Calculated properties

[r²SCAN+U] CuCoInO4 (R3m, rhombohedral): ρ = 6.23 g/cm³, density of states at the Fermi energy = 0.183 per eV per atom
[r2SCAN] CrV(PO4)N (C2, monoclinic): ρ = 4.03 g/cm³, cohesive energy = 5.50 eV atom⁻¹
[r²SCAN+U] Fe4Ge3O12 (P1, triclinic): shear modulus G = 65 GPa, tensile modulus = 171 GPa
[PBEsol] CoPd9Tl2As2 (Cmm2, orthorhombic) (remark: the magnetic order is undecided): magnetic moment = 0.03 Bohr magnetons per atom